chalcopyrite CuAlTe₂; HSE06 with spin-orbit coupling where it matters, at 300 K; HSE06 hole DOS mass 0.52 m₀
ScIrSb in F-43m; r2SCAN+rVV10; elongation of the Wulff shape 1; ECS flatness 1; surface area fraction of the dominant form on the equilibrium crystal shape 40 %; mean specific surface energy of the Wulff polyhedron 1.518 J m⁻²; E_f of a 5 nm nanoparticle -0.707 eV atom⁻¹; sphericity of the equilibrium crystal shape 0.96